Crystal, Space group, Functional, Shortest Sn–S distance [Å], Shortest Sn–Se distance [Å]
Sn3SeS3, P21/m, r2SCAN+rVV10, 2.54, 2.64